Simulation summary

Task: estimate the SCAN+rVV10 result for SrNiCu2 (R3m).
Answer: electronic DOS in a window of about ±0.4 eV centered on the Fermi energy 0.498 states/eV per atom

Task: estimate the DFT-PBEsol result for the Ca2MgSr2(100) surface (I4/mmm) (8.3 Å thin film).
Answer: ⟨dNN⟩ 3.664 Å, film thickness (nucleus to nucleus) 7.091 Å and smallest interatomic separation 3.569 Å

Task: estimate the TPSS result for Ru3V5 (Cmmm) (remark: doubtful: it includes the strain energy of another functional's geometry).
Answer: formation energy from the elements -0.31 eV atom⁻¹

Q: What does PBEsol+DMFT give for Ni5Al3 (Cmmm)?
A: The long-time d-shell moment in the paramagnet (maximum over sites) is 0.075 μB, the instantaneous d-shell moment (maximum over sites) is 0.989 μB and the quasiparticle mass enhancement factor m*/mb is 1.294.

Task: estimate the DFT (r2SCAN) result for the Ga3Mn2Ti(100) surface (Cmmm) (3.8 Å thin film) (remark: doubtful).
Answer: net spin moment 1.06 Bohr magnetons per atom

Task: estimate the DFT (LDA) result for Ga substituting for Ti in Zn2TiO4 (P4322) (1 in 4) (remark: doubtful).
Answer: net μ_spin per cell 0.106 μB and maximum local spin moment 0.022 μB

Task: estimate the hybrid DFT (HSE06) result for the Cu4Mo(110) surface (I4/mmm) (7.2 Å thin film).
Answer: vacuum work function 4.22 eV

Task: estimate the HSE12 result for a 2D sheet of Cl6MgV2 (C2/m) (2L) (remark: not the ground state).
Answer: maximum local spin moment 2.653 μB

Q: What does DFT (LDA) give for In replacing Al in AlNSc2 (P6_3/mmc) (1 out of 8) (remark: doubtful: it includes the strain energy of another functional's geometry)?
A: The substitution energy E_sub is -0.36 eV.

Q: What does r2SCAN+rVV10 give for the FeRhTi4(110) surface (P4/mmm) (4.2 Å thin film)?
A: The surface energy γ is 2.41 J/m2.

Task: estimate the hybrid DFT (HSE06) result for Pt3Yb (Pm-3m).
Answer: electronic DOS in a window of about ±0.2 eV centered on the Fermi energy 1.666 states/eV per atom and mean Fermi velocity ⟨vF⟩ 2.195 10⁵ m/s

Q: What does HISS give for Al3NiSc3Si2 (P-62m)?
A: The computed bandgap energy is 0.00 eV.